Simulation summary

1. MnFe3Ni12 (P4/mmm, tetragonal), (001) biaxial strain, ε = +0.8%: GGA-PBEsol unit-cell parameter a 3.523 Å, lattice constant c 13.85 Å, crystal density 8.951 g cm⁻³, nearest-neighbor distance averaged over all atoms 2.460 Å, shortest bond length from Ni to its first coordination sphere 2.447 Å, longest Ni bond length in the first coordination shell 2.496 Å
2. HfRhGe (P-62m, hexagonal), at 2 GPa: GGA-PBE density of states N(E) averaged over approximately EF ± 0.2 eV 0.649 states/eV per atom
3. Hf5Al2C3 (R-3m, rhombohedral), (0001) biaxial strain, ε = +1.5%: GGA-PBE average volume per atom 16.3 Å³ per atom
4. Ga2In3AlN6 (Amm2, orthorhombic), cell parameters taken from Sc2In3AlN6: r²SCAN CBM effective mass 0.24 mₑ